DFT results

When Hf0.5Zr0.5O2:(La,W) in the polar Pca2₁ phase, on 6.25% and 3.12% of cation sites respectively (stress-free, one quasi-random Zr15Hf14La2WO64 cell) is calculated with DFT (LDA) (remark: not checked against measurements), the mean high-frequency relative permittivity is 5.40. When polar orthorhombic (Pca21) ZrO2 with Sr on 6.25% of the cation sites and Ta on 12.5% of the cation sites (stress-free, one quasi-random Zr26Ta4Sr2O64 cell) is calculated with DFT-HSE06 (remark: not checked against measurements), the mean high-frequency relative permittivity is 4.67. We ran r2SCAN+rVV10 on tetragonal (P42/nmc) ZrO2 with Y on 12.5% of the cation sites, Si on 6.25% of the cation sites and compensating vacancies on 3.12% of the O sites (stress-free, one quasi-random Zr26Y4Si2O62 cell) (remark: not checked against measurements; the tetragonal cell is distorted, and is tetragonal only on average) and found that its mean high-frequency relative permittivity is 4.79. We ran r2SCAN+rVV10 on tetragonal (P42/nmc) ZrO2 with Ba on 3.12% of the cation sites and W on 3.12% of the cation sites (stress-free, one quasi-random Zr30BaWO64 cell) (remark: not checked against measurements) and found that its mean high-frequency relative permittivity is 5.08.